Calculated properties

[ωB97M(2)//PBE0-D3(BJ)] gas-phase reaction SiMe(NMe2)3 + HF → SiMeF(NMe2)2 + HNMe2 (remark: not checked against measurements): enthalpy of reaction at 298 K = -92.5 kJ mol⁻¹
[ωB97M(2)//PBE0-D3(BJ)] gas-phase reaction Al(N(CH3)2)2Cp → Al(N(CH3)2)2 + Cp (remark: not checked against measurements): enthalpy of reaction at 298 K = 325.7 kJ mol⁻¹
[PW6B95-D3(BJ)//ωB97X-D3(BJ)] abstraction Al(C2H5)3(g) + OH(g) → Al(CH3CH)(C2H5)2(g) + H2O(g): ΔH_rxn at 298 K = -105.0 kJ mol⁻¹
[PBE0-D3(BJ)] the gas-phase reaction InMe2(dmp) + NH3 → InMe2(NH2) + NMe2Pr, dmp: 3-dimethylaminopropyl (remark: not checked against measurements): enthalpy of reaction at 298 K = 21.7 kJ mol⁻¹, reaction entropy at a temperature of 298 K and a pressure of 1 bar = 60 J/(mol K)
[ωB97M-V//PBE0-D3(BJ)] gas-phase reaction V(NEt2)4 → VH(NEt2)3 + EtN=CHMe (remark: not checked against measurements): enthalpy of reaction at 298 K = 172.5 kJ mol⁻¹, free energy change ΔG for the reaction at 298 K, 1 bar = 111 kJ mol⁻¹, free energy change ΔG for the reaction at 500 K, 1 bar = 67 kJ mol⁻¹, free energy change ΔG for the reaction at 700 K, 1 bar = 23 kJ mol⁻¹
[r2SCAN-D4//PBE0-D3(BJ)] gas-phase reaction Zn(iPr-amd)(C2H5) → ZnH(iPr-amd) + C2H4, iPr-amd: N,N'-diisopropylacetamidinate (remark: not checked against measurements): enthalpy of reaction at 298 K = 103.6 kJ mol⁻¹
[CCSD(T)//PBE0-D3(BJ)] gas-phase reaction CH3OH → CH3 + OH: enthalpy of reaction at 298 K = 379.4 kJ mol⁻¹
[PBE0-D3(BJ)//ωB97X-D3(BJ)] the gas-phase reaction Si(CH3)2(N(CH3)2)2 + cyclo[NHSiH2NHSiH2] → Si(CH3)2(N(CH3)2)(NHSiH2NHSiH2N(CH3)2), second reactant: a molecular model of a silazane ring of two Si; surface modeled: silicon nitride (remark: not checked against measurements; a structure keeps a stray imaginary mode): ΔH_rxn at 298 K = -115.0 kJ mol⁻¹
[PW6B95-D3(BJ)//ωB97X-D3(BJ)] gas-phase reaction RuO4 + SiH(OSiH3)3 → RuO2(OSi(OSiH3)3)(OH), second reactant: a molecular model of a hydride; surface modeled: silica (remark: not checked against measurements): ΔH_rxn at 298 K = -359.1 kJ mol⁻¹
[PBE0-D3(BJ)//ωB97X-D3(BJ)] gas-phase ligand-exchange reaction MoOCl4 + AlH(CH3)2 → MoH(O)Cl3 + Al(CH3)2Cl (remark: not checked against measurements): ΔH_rxn at 298 K = -119.1 kJ mol⁻¹
[ωB97M(2)//PBE0-D3(BJ)] gas-phase reaction GeMe3(NiPr2) → GeMe3(NHiPr) + propene (remark: not checked against measurements): enthalpy of reaction at 298 K = 60.2 kJ mol⁻¹
[optB88-vdW//PBE0-D3(BJ)] gas-phase reaction CH3CCH → CH2CCH + H: enthalpy of reaction at 298 K = 363.4 kJ mol⁻¹
[CCSD(T)//ωB97X-D3(BJ)] gas-phase ligand-exchange reaction NbBr5 + SiH2Cl2 → NbBr4Cl + SiH2BrCl (remark: not checked against measurements): ΔH_rxn at 298 K = 7.1 kJ mol⁻¹
[CCSD(T)//PBE0-D3(BJ)] gas-phase reaction Zn(NEt2)2 + NH3 → Zn(NH2)(NEt2) + HNEt2 (remark: not checked against measurements): enthalpy of reaction at 298 K = 10.6 kJ mol⁻¹
[PW6B95-D3(BJ)//ωB97X-D3(BJ)] the gas-phase protolysis MoO2Br2 + (CH3)2NNH2 → MoO2(CH3N(CH3)NH)Br + HBr (remark: the same calculation in ωB97M-V missed its lab check on transition metals' reaction enthalpies): ΔH_rxn at 298 K = 2.7 kJ mol⁻¹
[ωB97M-V//PBE0-D3(BJ)] the gas-phase reaction Mo(iPrCp)2H2 → Mo(iPrCp)2 + H2 (remark: not checked against measurements): enthalpy of reaction at 298 K = 106.2 kJ mol⁻¹, free energy change ΔG for the reaction at 298 K, 1 bar = 64 kJ mol⁻¹, free energy change ΔG for the reaction at 500 K, 1 bar = 35 kJ mol⁻¹, free energy change ΔG for the reaction at 700 K, 1 bar = 6 kJ mol⁻¹